HSE06 run on Sr2Sn(OH)8 in P21/c finished: theoretical band gap = 5.85 eV
r²SCAN run on CaLi₂I₄ in No. 91 finished: theoretical band gap = 4.47 eV
HSE06 run on ScInB₂O₆ in No. 148 finished: theoretical band gap = 5.98 eV
DD-r2SCANH with spin-orbit coupling run on strontium tellurate in No. 60 finished: theoretical band gap = 6.15 eV
r²SCAN run on CeLaN₂ in No. 166 finished: theoretical band gap = 0.00 eV
HSE06 run on RaSbO₂I in No. 63 finished: theoretical band gap = 3.42 eV
DD-r2SCANH run on lithium borohydride monoammoniate in No. 62 finished: theoretical band gap = 9.88 eV
r²SCAN run on GaAg₂BSe₄ in No. 82 finished: theoretical band gap = 1.33 eV
HSE06 run on CsLiZnO2 in I-4m2 finished: theoretical band gap = 4.15 eV
HSE06 run on trifluorochlorosilane in No. 36 finished: theoretical band gap = 8.03 eV
DD-r2SCANH with spin-orbit coupling run on Pb₂TeO₅ in No. 15 finished: theoretical band gap = 3.79 eV
HSE06 run on In₂SrI₈ in No. 97 finished: theoretical band gap = 2.97 eV
r2SCAN+rVV10 run on TbRbO₂ in No. 166 (remark: 4f levels left out) finished: theoretical band gap = 4.03 eV
HSE06 run on Ba2S3 in I41md finished: theoretical band gap = 2.57 eV
HSE06 run on famatinite Cu₃SbS₄ finished: theoretical band gap = 0.42 eV; vs experiment: band gap = 0.74 eV (famatinite, 298 K)
GW (G₀W₀@HSE06) run on zinc-blende GaSb in F-43m finished: theoretical band gap = 0.95 eV; vs experiment: band gap = 0.7 eV (sphalerite)
HSE06 run on orthorhombic VCaO₃ in No. 62 finished: theoretical band gap = 1.66 eV
r²SCAN run on Al₂Ta₃C in No. 213 finished: theoretical band gap = 0.00 eV
HSE06 run on NiLa₄LiO₈ in No. 65 finished: theoretical band gap = 3.65 eV
r²SCAN run on hexagonal gallium(III) nitride, spin-paired calculation finished: theoretical band gap = 2.35 eV; vs experiment: GaN (hexagonal, P63mc): band gap = 3.36 eV (300 K)
r²SCAN run on Pt₂Rh₂Re in No. 12 finished: theoretical band gap = 0.00 eV
HSE06 run on BaSi2O2N2 in Pbcn finished: theoretical band gap = 4.46 eV; vs experiment: BaSi2O2N2 (phase not stated): band gap = 6.6 eV
r²SCAN run on Mn3Al4 in Immm finished: theoretical band gap = 0.00 eV
HSE06 run on LaI₄ in No. 2 finished: theoretical band gap = 2.16 eV
GW (G₀W₀@HSE06) run on YSb3S6 in P21/m, start: HSE06 finished: theoretical band gap = 1.83 eV
r2SCAN+U run on Li2FeF5 in C2/c finished: theoretical band gap = 3.63 eV
HSE06 run on CaLiN in No. 62 finished: theoretical band gap = 2.40 eV
HSE06 run on Ga₂Sr₃O₆ in No. 139 finished: theoretical band gap = 2.85 eV
r²SCAN run on calcium-ferrite-type CaGa₂O₄ in No. 62 finished: theoretical band gap = 4.06 eV
HSE06 run on zirconium orthosilicate in No. 141 finished: theoretical band gap = 6.49 eV; vs experiment: band gap = 6.5 eV (body-centred tetragonal, approximate)
HSE06 run on SrMn2Sb2 in I4/mmm finished: theoretical band gap = 0.66 eV
G0W0 with spin-orbit coupling run on Ti₂Pb₃O₇ in No. 139 finished: theoretical band gap = 2.83 eV